elemental ruthenium (Ru) (P6_3/mmc, No. 194), N_i–S_Ru defect pair, supercell, N_sites = 96 by r²SCAN (remark: not checked against measurements; the interaction reaches far, so further shells and periodic images may matter; only an order of magnitude, with no vibrational entropy) => log₁₀ K_pair at 100 °C (dilute-limit equilibrium ratio of pair concentration to the product of isolated-solute concentrations, all per host atom) 13.6, log₁₀ K_pair at 400 °C (dilute-limit equilibrium ratio of pair concentration to the product of isolated-solute concentrations, all per host atom) 7.7